Computed values

When gaseous GeOCl2 (name: dichlorooxogermanium) is calculated with binary-encounter-Bethe (BEB) theory on Hartree-Fock orbitals with an ωB97M-V threshold (remark: not checked against measurements), the Maxwellian electron-impact ionization rate coefficient at Te = 2 eV is 1.1e-16 m³/s, the Maxwellian electron-impact ionization rate coefficient at Te = 3 eV is 1.2e-15 m³/s, the Maxwellian electron-impact ionization rate coefficient at Te = 5 eV is 1e-14 m³/s and the Maxwellian electron-impact ionization rate coefficient at Te = 10 eV is 6.1e-14 m³/s. When Al(CH3)Cl2(ads) → Al(CH3)Cl(ads) + Cl(ads) on NiAl(110) with mixed Al/Ni termination is calculated with rev-vdW-DF2 (remark: this method puts whole depositions too far uphill), the reaction energy with each species adsorbed separately is 0.27 eV.